| Compound | System | Theory | d_avg(La–N) [angstrom] | Shortest H···H contact between neighboring molecules [angstrom] | Shortest non-bonded C...H distance between molecules [angstrom] | Shortest C···C contact between neighboring molecules [angstrom] |
|---|---|---|---|---|---|---|
| solid La(C13H28N3)3 (C13H28N3 has SMILES CC(C)N=C([N-]C(C)C)N(C(C)C)C(C)C) | molecular solid, space group: P21/c, formula units per primitive cell: 4, packing: hypothetical, from the Ce analog | rev-vdW-DF2 | 2.531 | 2.08 | 2.78 | 3.46 |